According to rev-vdW-DF2//r2SCAN+rVV10, the reaction SiH3Cl(g) → SiH3* + Cl* (dissociative adsorption; SiH3 goes to the Si rest atom and Cl to the Si adatom) at an adatom and the nearest rest atom (bare Si and bare Si) on clean Si(111)-2×2 with adatoms (simulation box cross-sectional area: 1.54 nm2) (remark: not checked against measurements) has an adsorption energy E_ads of the reactant (negative = exothermic) of -0.40 eV and an energy of reaction from isolated reactants to product of -1.96 eV.